[r2SCAN+rVV10] Sr6Sb2AsSe (P21/c, No. 14): magnetisation = 0.031 T, spin polarisation at Fermi level = 95 %
[r2SCAN] MoNiPt6 (C2/m, No. 12): magnetisation = 0.15 T, spin polarisation at Fermi level = -4 %
[r2SCAN] Sc6Ni2Ru (Immm): magnetisation = 0.040 T, spin polarisation at Fermi level = -5 %
[r2SCAN] LiMn3S6 (C2/m, No. 12): magnetisation = 0.62 T, spin polarisation at Fermi level = 100 %
[r2SCAN+U] Sr6BiFe(BO3)6 (R-3): magnetisation = 0.15 T
[r2SCAN] Ba8Y4Cu12O27 (C2/m, No. 12): magnetisation = 0.003 T, spin polarisation at Fermi level = -4 %
[r2SCAN+rVV10] CrVS4 (P-6m2): magnetisation = 0.11 T
[r2SCAN] TaFe3 (R3m): magnetisation = 1.46 T, spin polarisation at Fermi level = 5 %
[r2SCAN+U] Cu3RuF8 (P21, No. 4): magnetisation = 0.23 T, spin polarisation at Fermi level = -100 %
[r2SCAN+U] Ce2SCl4 (C2/c): magnetisation = 0.13 T
[r2SCAN] Co2NiPtAl4 (R-3m, No. 166): magnetisation = 0.28 T, spin polarisation at Fermi level = 45 %
[r2SCAN+rVV10] PuSn2I6 (C2/m, No. 12): magnetisation = 0.19 T, spin polarisation at Fermi level = 62 %